Simulation summary

With SCAN, we obtain for Ca2SnTe3 (P-3m1) a calculated smallest direct gap of 1.531 eV.